Ba₂O₄Pa (Pbam) by HSE06 -> theoretical energy gap 0.34 eV